DFT results

Compound; Space group; Method; Result
ZrHfCTe; P-3m1, trigonal; r²SCAN; density of states at the Fermi level 0.20 per eV per atom
Al3Cm3Si3O12N2; C2, monoclinic; r²SCAN; "electron effective mass along c 6.5 m0; electron effective mass along b 20 m0"
InRh7; Fm-3m, cubic; r²SCAN; "closest Rh–In contact distance 2.73 angstrom; smallest rhodium–rhodium separation d_min 2.73 angstrom"
Egyptian blue (CuCaSi4O10); -; r2SCAN+U; magnetization M 0.06 μB per atom
Bi2Zr6Hf; P-62m, hexagonal; r²SCAN; "optical absorption per unit volume of a small spherical particle in water between 400 and 700 nm 15 μm²/μm³; optical absorption per unit volume of a small spherical particle in water between 700 and 1350 nm 4.0 μm²/μm³"
InY2As; R-3m, rhombohedral; r2SCAN+rVV10; "imaginary dielectric function ε2 (interband only) at 0.5 eV 11; imaginary dielectric function ε2 (interband only) at 0.75 eV 11; imaginary dielectric function ε2 (interband only) at 1 eV 15; imaginary dielectric function ε2 (interband only) at 1.25 eV 12; imaginary dielectric function ε2 (interband only) at 1.5 eV 9.1; imaginary dielectric function ε2 (interband only) at 2 eV 13"
Co2Nd2SiC; Immm, orthorhombic; r²SCAN; "Re εr at 633 nm wavelength 1.9; ε2 at 633 nm 17"
Pu2RbCl7; Cmmm, orthorhombic; r2SCAN+U; "energy above the hull (EAH) 36 meV/atom; density ρ 4.12 g/cm^3"